Simulation summary

formula; space group; case; functional; remark; result
cubic OsAl; No. 221; In incorporated on the Al sublattice (In_Al), element-rich limits at μi = μi(pure element) or where a vacancy formation energy reaches zero, other compounds neglected; DFT (r2SCAN); not checked against measurements; "heat of solution of bulk indium at the Os-rich limit 1.72 eV; heat of solution of bulk indium at the Al-rich limit 2.61 eV"
NbB2; P6/mmm; Bi on Nb's site; optB86b-vdW on r²SCAN geometries; not checked against measurements; defect formation energy of dissolved Bi, chemical potentials fixed by bulk Bi and bulk Nb 8.30 eV
La atom inserted into amorphous NbN; -; initially placed in the largest voids and relaxed, averaged over sites; DFT (r2SCAN); "not checked against measurements; a learned potential made the glass; an estimate, as the glass settled further at some sites"; dissolution energy relative to bulk La -0.22 eV
orthorhombic Ni2Si; No. 62; one Br atom captured by the Ni monovacancy, the inequivalent Ni site giving the lowest value, Br bonded to 9 Ni and 1 Si, one Si displaced from its own site to one of the Ni sites, inclusive of vacancy creation, Br extracted from HBr liberating H2, removed Ni referred to pure Ni; DFT (r2SCAN); not checked against measurements; "energy of solution ΔE_sol (ZPE not included) 6.31 eV; solution energy E_sol including zero-point energy 6.31 eV"
an extra Ti atom in organosilicate glass (SiCOH) with CH2 as a quarter of its bridges; -; charge +2, Fermi level at mid-gap, mean over cells' lowest sites; DFT (r2SCAN); "not checked against measurements; the glass is a bond-switching model"; "dissolution energy relative to bulk Ti 2.68 eV; insertion energy relative to an isolated Ti atom -1.97 eV"
trigonal Nb2N; P-31m; Au-on-N substitution, lowest-energy inequivalent site; PBEsol on r²SCAN geometries; not checked against measurements; solution energy of Au relative to bulk Au and N2 8.48 eV
an extra Sn atom in amorphous W64B20N16; -; relaxed from the largest voids, mean over sites; PBEsol on r²SCAN geometries; "not checked against measurements; a learned potential made the glass; an estimate, as the glass settled further at some sites"; dissolution energy relative to bulk Sn 1.57 eV
orthorhombic TiSi2; No. 63; one S atom captured by the Ti monovacancy, S neighboring 8 Si, incl. Ti vacancy formation, μ_S from S2(g), μ_Ti from pure Ti; r²SCAN+rVV10 on rescaled r²SCAN geometries; not checked against measurements; "energy of solution ΔE_sol (ZPE not included) 4.03 eV; ZPE-corrected solution energy (ZPE from r2SCAN) 4.05 eV"
Ni atom inserted into amorphous Zr2Al2O7; -; defect charge -1, EF at mid-gap, mean over cells (lowest-energy site in each); DFT (r2SCAN); "not checked against measurements; a learned potential made the glass; charge or spin leaves the guest in some cells"; "dissolution energy relative to bulk Ni 3.78 eV; insertion energy relative to an isolated Ni atom -0.81 eV"
tetragonal TiAlN2; No. 141; Be incorporated on the N sublattice (Be_N), alloy with an ordered atomic arrangement; DFT (r2SCAN); not checked against measurements; solution energy of Be relative to bulk Be and N2 7.13 eV
GeSe2 (amorphous); -; one H2O molecule, most stable site in a single supercell, center 2.98 Å from the nearest unperturbed host atom, shortest guest–host distance d(H–Se) = 2.59 Å; r²SCAN on r²SCAN+rVV10 geometries; "not checked against measurements; a learned potential made the glass"; insertion energy (from the gas phase, negative when bound) -0.33 eV
trigonal Ni2Al3; No. 164; one Ar atom captured by the Ni monovacancy, Ar next to 6 Al and 1 Ni, host Al displaced off the lattice sites, including the vacancy's formation, Ar taken from Ar gas, removed Ni referred to the pure element; PBEsol on rescaled r²SCAN geometries; not checked against measurements; "energy of solution ΔE_sol (ZPE not included) 7.01 eV; ZPE-corrected solution energy (ZPE from r2SCAN) 7.03 eV"
ScAl; Pm-3m; Re on Al's site, rich limits set by the pure elements or spontaneous vacancies, ignoring other compounds; RPBE on r²SCAN geometries; not checked against measurements; "heat of solution of bulk rhenium at the Sc-rich limit -0.96 eV; heat of solution of bulk rhenium at the Al-rich limit -0.09 eV"
an extra La atom in amorphous W39Si23N38; -; relaxed from the largest voids, mean over sites; RPBE on r²SCAN geometries; "not checked against measurements; a learned potential made the glass; the glass settled further at some sites; an estimate, as the glass settled further at some sites"; dissolution energy relative to bulk La -1.88 eV
MoP; P-6m2; Zn on Mo's site, rich limits set by the pure elements or spontaneous vacancies, ignoring other compounds; optB86b-vdW on r²SCAN geometries; not checked against measurements; "heat of solution of bulk zinc at the Mo-rich limit 2.80 eV; heat of solution of bulk zinc at the P-rich limit 1.43 eV"
cubic Ni3Si; No. 221; Ge incorporated on the Ni sublattice (Ge_Ni); RPBE on r²SCAN geometries; not checked against measurements; defect formation energy of dissolved Ge, chemical potentials fixed by bulk Ge and bulk Ni 0.67 eV